Computed values

Task: estimate the DFT-LDA result for TiS (P63/mmc) (+0.75% biaxial strain in the (0001) plane).
Answer: wavenumber of the lowest-lying optical phonon at the Brillouin zone centre (negative if imaginary) 261.0 cm-1

Q: What does rev-vdW-DF2 give for monoclinic AlB3N4 (C2/m)?
A: The atomic volume is 10.0 Å³ per atom.

Q: What does DFT-LDA give for rhombohedral ScSbSe2Te (R3m)?
A: The hole effective mass (harmonic mean over directions) is 0.679 m_0, the arithmetic mean of the Voigt and Reuss shear moduli is 23.55 GPa, the E_Hill is 58.98 GPa, the single-crystal elastic constant C11 is 89.05 GPa and the single-crystal elastic constant C12 is 29.71 GPa.

Q: What does DFT (PBE) give for tetragonal CrTaO4 (I4_1md) (biaxially strained by +1% in the (001) plane)?
A: The largest on-site spin moment is 2.984 μB.